[DFT-PBEsol] Hf2CN (space group R3m, #160): electronic density of states near the Fermi level (within about 0.4 eV) = 0.327 states/eV per atom
[DFT-r2SCAN] ScTa3Nb5 (space group Imm2, #44): electronic density of states near the Fermi level (within about 0.4 eV) = 1.313 states/eV per atom, enthalpy of mixing ΔH_mix from the I4/mmm end members ScNb8 and ScTa8 = 2.990 meV atom⁻¹
[SOGGA] Ti5Co3 (space group P63/mcm, #193): electronic density of states near the Fermi level (within about 0.4 eV) = 1.184 states/eV per atom
[WC] ScPtSn (space group P-62m, #189): electronic density of states near the Fermi level (within about 0.4 eV) = 0.340 states/eV per atom
[vdW-DF2] rhombohedral Ir3Te8, iodine substituting for tellurium (I_Te) (4-fold site), 1/32 substitution: electronic density of states near the Fermi level (within about 0.4 eV) = 0.294 states/eV per atom
[DFT-r2SCAN] Sc4AlN3 (space group P63/mmc, #194), gallium substituting for aluminum (Ga_Al), with 16.7% gallium: electronic density of states near the Fermi level (within about 0.4 eV) = 0.227 states/eV per atom
[SCAN+rVV10] SrMgPdSi2 (space group I-4m2, #119): electronic density of states near the Fermi level (within about 0.4 eV) = 0.327 states/eV per atom
[r2SCAN+SOC] ScAgSn (space group P63mc, #186): electronic density of states near the Fermi level (within about 0.4 eV) = 0.279 states/eV per atom
[r2SCAN+rVV10] ZrPtIn5 (space group P4/mmm, #123), copper substituting for platinum (Cu_Pt), 1/4 substitution: electronic density of states near the Fermi level (within about 0.4 eV) = 0.437 states/eV per atom
[DFT (LDA)] nickel disilicide (NiSi2) (space group Fm-3m, #225), iridium substituting for silicon (Ir_Si), 1/16 substitution: electronic density of states near the Fermi level (within about 0.4 eV) = 0.331 states/eV per atom
[HISS] Mg3Y2 (space group P4/mmm), neutral Y vacancy (8-fold site), 40-atom cell: electronic density of states near the Fermi level (within about 0.4 eV) = 0.632 states/eV per atom
[DFT-PBEsol] TlCdSb (space group Pnma, #62) (remark: doubtful: it relaxed to a cell whose proportions differ from the given one's by over 8%): electronic density of states near the Fermi level (within about 0.4 eV) = 0.150 states/eV per atom